Computed values

At the BEEF-vdW level, Li2HgSiS3Se (space group Cm) shows an electron effective mass of 0.23 m_e.

At the v2-sregTM level, orthorhombic manganese ditelluride (space group Pnnm, #58) shows a magnetic moment of 0.00 μB/atom.